Calculated properties

Crystal & Space group & Case & Theory & Result \\
\hline
4H-SiC & - & (10-10) biaxial strain, ε_∥ = +1%, ε_⊥ = 0 & Tersoff (force field) & energy relative to the unstrained cell 3.678 meV/atom; mean in-plane stress, positive in tension 5.718 GPa \\
rhombohedral Al1 Ga1 O6 Sc2 & R3 & biaxially strained by +1.5% in the (0001) plane & MACE-MPA-0 (machine-learned potential) & energy relative to the unstrained cell 5.612 meV/atom; mean in-plane stress, positive in tension 5.596 GPa \\
Bi2 Sb2 Se1 Te5 & - & isolated sheet, +3% uniaxial strain along the shortest lattice vector & PET-MAD-S 1.6 (machine-learned potential) & energy relative to the unstrained cell 4.088 meV/atom; uniaxial stress, positive in tension 1.334 N/m \\
cubic Cu2 O1 & Pn-3m & (001) biaxial strain, ε_∥ = +1.5%, ε_⊥ = 0 & BLYP & energy relative to the unstrained cell 3.809 meV/atom; mean in-plane stress, positive in tension 2.843 GPa \\
hexagonal Mo1 S4 W1 & P-6m2 & biaxially strained by -2% in the (0001) plane & PET-MAD-S 1.6+D3(BJ) (machine-learned potential) & energy relative to the unstrained cell 14.31 meV/atom; mean in-plane stress, positive in tension -6.391 GPa \\
orthorhombic Ga1 In1 P1 Sb1 & Pmm2 & biaxially strained by +2.4% in the (100) plane & PBE+D3+SOC & energy relative to the unstrained cell 11.35 meV/atom; mean in-plane stress, positive in tension 2.631 GPa \\
CsPbBr2I & P4/mmm & +1.6% uniaxial strain along [110], other dimensions held & PET-MAD-S 1.6 (machine-learned potential) & energy relative to the unstrained cell 1.048 meV/atom; uniaxial stress, positive in tension 0.479 GPa \\
Pb5Zr3Ti2O15 & Cm & +2% uniaxial strain along [100], other dimensions held & DFT (PBEsol) & energy relative to the unstrained cell 3.264 meV/atom; uniaxial stress, positive in tension 3.749 GPa \\